Formula  Symmetry  Functional  Result
In5Ga2Bi2  Cmce, orthorhombic  r2SCAN+rVV10  unscreened plasma energy of free electrons 5.05 eV; least unscreened plasma energy over polarisations 4.64 eV; lowest plasmon 12.07 eV; plasmonic quality −ε1/ε2 at 633 nm 1.1; sunlight absorbed by an opaque piece 18 %; daylight through a 10 nm film 13 %
BaPd3In  Imma, orthorhombic  r²SCAN  electrons per atom (filled shells, In 5p) 2.2; band centre from the Fermi level (filled shells, In 5p) -2.47 eV
Na2Ga2SeS2  C2/m, monoclinic  r2SCAN shifted to the HSE06 gap  refractive index at long wavelengths 2.30; electronic permittivity 5.30; refractive index at 589 nm 2.45; birefringence at long wavelengths 0.075; birefringence at 589 nm 0.072; onset of direct absorption at 1 per μm 2.71 eV
Ca2Au3ZnGe4  P-4m2, tetragonal  r²SCAN  volume 20 Å³/atom
Ag3AuTe2  P-1, triclinic  r2SCAN+rVV10  electrons per atom (filled shells, Ag 4d) 9.9; band centre from the Fermi level (filled shells, Ag 4d) -4.22 eV; electrons per atom (filled shells, Au 5d) 9.7; band centre from the Fermi level (filled shells, Au 5d) -4.32 eV; electrons per atom (filled shells, Te 5s) 1.9; band centre from the Fermi level (filled shells, Te 5s) -11.31 eV
Fe2Rh5Zn  I4/mmm, tetragonal  r²SCAN  plasma frequency 2.98 eV; rms Fermi velocity 2.58 ×10⁵ m/s; resistivity times mean free path 16.2 ×10⁻¹⁶ Ω m²; lowest plasma frequency 2.39 eV; highest plasma frequency 3.23 eV; resistivity times mean free path along best axis 14.1 ×10⁻¹⁶ Ω m²
Au5InSi  P4/mmm, tetragonal  r²SCAN  formation energy -0.1 eV/atom
Er5Tl3  P63/mcm, hexagonal  r²SCAN  reflectance (450 nm) 45 %; reflectance (550 nm) 56 %; reflectance (633 nm) 51 %; reflectance (650 nm) 51 %
CuMnV4O12  C2, monoclinic  r2SCAN+U  electrons per atom (filled shells, Cu 3d) 9.1; band centre from the valence band top (filled shells, Cu 3d) -2.80 eV; electrons per atom (filled shells, Mn 3d) 5.1; band centre from the valence band top (filled shells, Mn 3d) -2.72 eV; electrons per atom (filled shells, V 3d) 2.9; band centre from the valence band top (filled shells, V 3d) -4.77 eV
Sc3MnAl3Ge2  P-62m  r²SCAN  bulk modulus 98 GPa
C15H15Hf  P63/m, hexagonal  r2SCAN+rVV10  magnetic moment 0.0 μB/atom
Cs2CdTe2  Ibam, orthorhombic  HSE06  theoretical least direct gap 2.87 eV; theoretical band gap with spin-orbit coupling 2.60 eV; theoretical least direct gap with spin-orbit coupling 2.60 eV
α-Si3N4  -  r²SCAN  electron density of states mass 1.3 m_e; effective density of conduction states at 300 K 3.8e+19 per cm³; distance to the next conduction band 0.00 eV; hole mass 1.5 m_e; hole density of states mass 6.2 m_e; effective density of valence states at 300 K 3.9e+20 per cm³
CaY2H8  Immm, orthorhombic  r2SCAN shifted to the HSE06 gap  refractive index at 589 nm (along a) 3.11; refractive index at 589 nm (along b) 3.17; refractive index at 589 nm (along c) 2.72
TiP2O7  P21/c, monoclinic  r²SCAN  electron mass (at 6° from a) 2.9 m_e; electron mass (at 6° from the normal to the ab plane) 5.2 m_e; electron mass (along b) 6.3 m_e
Cs5PaSe5  C2, monoclinic  r2SCAN+rVV10  electrons per atom (filled shells, Cs 5p) 6.0; band centre from the valence band top (filled shells, Cs 5p) -8.33 eV; electrons per atom (filled shells, Pa 6d) 2.8; electrons per atom (filled shells, Pa 5f) 1.6; band centre from the valence band top (filled shells, Pa 5f) -0.68 eV; electrons per atom (filled shells, Se 4p) 4.9